Simulation summary

At the GGA-PBEsol level, hexagonal tungstia (space group P6/mmm) (-1.6% strain applied along the [0001] axis) shows a mean ε_trans of 0.112 %.
According to PBE+D3(BJ), TiMoS2Se2 (space group P3m1) (+1% strain applied along the [11-20] axis) has a mean ε_trans of -0.218 %.